Simulation summary

HSE gives CsAsH2(010) surface (Cm) (5.9 Å thick) a surface energy of 0.12 J/m².
GGA-PBEsol gives a neutral Ga interstitial in Ga4PAsSb2 (Amm2) (32-atom cell, from the pure elements) a defect formation energy of 1.55 eV.